DFT results

1. Ca₂Pd₂TeSeO₁₂ (space group C2): GGA-PBEsol mean electronic relative permittivity 5.230, long-wavelength refractive index (mean over directions) 2.287
2. Li₂HgSiSe₄ (space group I4̄2m): EV93 mean electronic relative permittivity 6.037, long-wavelength refractive index (mean over directions) 2.457